Computed values

We ran r2SCAN on r2SCAN+rVV10 geometries on a surface O atom (bonded to Si, and to Hf of the adsorbate; 0.3 Å below the adsorbate-free surface's top heavy atom) beside the adsorbed product of the step Hf-O-H* + LaCp3 → Hf-O-La(C5H5)2* + CpH (earlier: HfCl4 binds at O-H and loses Cl as HCl, then H2O replaces the grafted group's Cl with OH, releasing HCl (three times)) on α-cristobalite SiO2(101) with 4.9 single silanols per nm² (coverage 0.61 per nm²) (remark: the product may have lower forms) and found that its ground-state partial charge on O from Bader analysis is -1.46 e and its q$_{Bader}$(O) with the core hole (hole charge included) is -0.82 e.
We ran RPBE//r2SCAN+rVV10 on the reaction In(hfac)3* + 3 H* (on O) → In vacancy holding 3 H + In(hfac)3(g) at a top In atom (originally bonded to 5 O) on In$_{2}$O$_{3}$ (bixbyite), (111) surface, no adsorbates (in-plane supercell area: 1.78 nm2) (remark: not checked against measurements; a state may be metastable; crowded by its periodic images) and found that its energy to desorb the etch product is -0.97 eV.
We ran transition-state theory on HSE06-D3(BJ)//r2SCAN+rVV10 on the reaction SiH4(g) + H* → SiH3* + H2(g) (exchange with a surface group; the molecule's Si atom gives one of its own H atoms to the leaving group, and takes the surface's) at a surface C atom on 4H-SiC(000$\bar{1}$) with hydrogen surface termination (computational cell spanning 0.98 nm^2) (remark: not checked against measurements; a higher saddle may lie on the way; an unconfirmed saddle) and found that its decadic logarithm of the rate of passage over the barrier (s⁻¹ per empty site) starting from gas at 1 Torr and 1100 °C is -1.1, its decadic logarithm of the rate of passage over the barrier (s⁻¹ per empty site) starting from gas at 1 Torr and 1350 °C is 0.6 and its decadic logarithm of the rate of passage over the barrier (s⁻¹ per empty site) starting from gas at 1 Torr and 1600 °C is 1.8.
We ran rev-vdW-DF2 on the reaction Ru(EtCp)2* → Ru(cyclo[C(CHCH3)CHCHCHCH])(EtCp)* + H* on Ru(0001) precovered with 7.5 NH per nm² (1.59 nm² cell) and found that its d(C–H) at the transition state for the bond being cleaved is 1.57 angstrom, its abs(ν$_{imag}$) at the TS, rigid slab is 951 1/cm, its q$_{ads}$(TS), net Bader charge is -0.23 e and its ΔZPE‡ (forward) is -0.19 eV.
When the chlorine–hydrogen complex (Cl$_{\mathrm{S}}$–H$_{\mathrm{i}}$) in zinc-blende ZnS in F$\bar{4}$3m (most favourable atomic arrangement for each defect charge) is calculated with DD-r2SCAN (remark: not checked against measurements), the lowest eigenvalue of the elastic dipole tensor in charge state 0 (positive for lattice expansion) is -0.1 eV, the middle principal value of the elastic dipole tensor P$_{ij}$ at q = 0 (positive = expands the crystal) is 6.5 eV and the P$_{1}$ in the 0 charge state (elastic dipole principal values ordered P$_{1}$ ≥ P$_{2}$ ≥ P$_{3}$, positive for dilatation of the crystal) is 6.5 eV.
When the reaction HfCl4 → HfCl3* + Cl* at a full inhibitor layer of benzenethiol (bound by PhSH + OH* → C6H5S* + H2O; 4.2 per nm²) on amorphous HfO$_{2}$ with 6.7 OH/nm² (1.19 nm² periodic slab model) is calculated with rev-vdW-DF2//r2SCAN+rVV10 (remark: not checked against measurements; one patch of a glass that a learned potential made), the energy of the transition state with respect to the separated reactants is 0.60 eV, the energy barrier with respect to the adsorbed state is 0.90 eV, the inhibitor-induced shift in transition-state energy (inhibited minus uninhibited surface, each at its best site) is 2.36 eV and the ΔE$_{rxn}$ (separated reactants → adsorbed products) is 0.31 eV.
When W_Zr point defect in suspended monolayer 1T-ZrS$_{2}$ is calculated with dielectric-dependent range-separated hybrid r2SCAN (remark: such values missed their lab check), the (0/−) defect level above the top of the valence band is 1.85 eV, the (0/−) defect level below the bottom of the conduction band is 1.01 eV and the ε(0/-1) − E$_{vac}$ is -5.66 eV.
We ran r²SCAN on monoclinic P21/c ZrO$_{2}$ (coherent with the (001) plane of the polar phase at +2% biaxial strain, in its own most stable orientation) (remark: not checked against measurements) and found that its average low-frequency dielectric constant at constant strain is 20.0, its static permittivity normal to the film at fixed strain, with its long axis in the film's plane and its twofold axis in the film's plane is 22.6, its one third of the trace of the optical dielectric tensor is 4.84, its smallest principal component of the clamped static dielectric tensor is 16.8, its middle principal static relative permittivity at fixed strain is 20.4 and its highest principal component of the static clamped-strain permittivity is 22.7.